First-principles data

| crystal | space group | functional | B_0 [GPa] |
|---|---|---|---|
| KIrSn₄ | I4/mcm, tetragonal | r2SCAN | 35 |
| Tl₂PbSnF₆ | P1, triclinic | r2SCAN+rVV10 | 26 |